Computed values

β-Si3N4(0001) with 6.0 NH2 and 6.0 NH per nm², etch step (*N)SiF3 + H2S(g) → *NH + SiF3(SH)(g) (H2S breaking the last Si-N back bond; once the site has reacted with 2 HF; the site also has a dative bond), 1.50 nm² cell / HSE06-D3(BJ)//r2SCAN+rVV10 with a ωB97M-V cluster correction (remark: not checked against measurements; the reference surface relaxed to a lower form) / pre-reaction adsorption energy (negative = favorable) -0.35 eV
otherwise clean InN(11$\bar{2}$0) surface, reaction NH3(g) + H* → NH2* + H2(g) (exchange with a surface group; the molecule's H atom bonds to the surface group's H atom, and the rest of the molecule stays on the surface) at a surface In atom, surface supercell of 1.40 nm² / ωB97M-V//r2SCAN+rVV10 (remark: not checked against measurements) / adsorption energy prior to reaction, negative for binding -1.69 eV / energy of reaction between isolated reactants and isolated products 0.19 eV / reaction energy excluding product desorption (separated reactants to adsorbed products) -0.02 eV / E$_{des}$ of the gaseous product 0.20 eV
amorphous SiO2 with 4.1 OH per nm², reaction O-SiH2Me* + H2O → O-SiHMe(OH)* + H2 (co-reactant's ligand exchange; following O-H* + SiH3Me → O-SiH2Me* + H2; the grafted Si is bonded to one O of the surface), 1.45 nm² cell / HSE06-D3(BJ)//r2SCAN+rVV10 with a ωB97M-V cluster correction (remark: not checked against measurements; one patch of a glass that a learned potential made) / adsorption energy prior to reaction (negative values indicate binding) -0.61 eV / E(separated products) − E(separated reactants) -1.21 eV / energy change on going from infinitely separated reactants to surface-bound products, before any desorb -1.24 eV / desorption energy E$_{des}$ of the gaseous product 0.04 eV
Si(100)-(2×1), with one F on each dimer atom, etch step (*Si)2(*SiF)Si• + SF4(g) → (*Si)2(*SiF)SiF + SF3(g) (the dangling bond taking F from SF4), 1.18 nm² cell / r2SCAN+rVV10 (remark: not checked against measurements) / pre-reaction adsorption energy (negative = favorable) -0.47 eV / final-state energy relative to the separated reactants (products still adsorbed) -1.84 eV